- LaRh6GeAs3 (P-6m2): r²SCAN mean atomic volume 15.9 Å³/atom
- LiCu3I4 (Pnma): HSE06+D3 mean atomic volume 27.1 Å³/atom
- tetragonal K9Hg5TlTe5 (P4_2/m): r2SCAN+rVV10 mean atomic volume 34.1 Å³/atom
- monoclinic Au2NiGe (P2_1), no spin: r²SCAN mean atomic volume 15.8 Å³/atom
- tetragonal NaCuZnSiS4 (I-4): r²SCAN mean atomic volume 19.8 Å³/atom
- orthorhombic Y2GaTe (Cmcm): r2SCAN+rVV10 mean atomic volume 26.2 Å³/atom
- triclinic Hf3TiB8O20 (P1): r²SCAN mean atomic volume 8.3 Å³/atom
- orthorhombic Ru4GaAl4Ge (Pmm2): r²SCAN mean atomic volume 13.6 Å³/atom
- orthorhombic KInSe (Cmcm): r2SCAN+rVV10 mean atomic volume 30.8 Å³/atom
- orthorhombic BaCuSi (Immm): r²SCAN mean atomic volume 26.7 Å³/atom
- orthorhombic HfTa2O7 (Pnma): r²SCAN mean atomic volume 12.3 Å³/atom
- triclinic Ba7Ru8O32 (P1): r²SCAN mean atomic volume 17.6 Å³/atom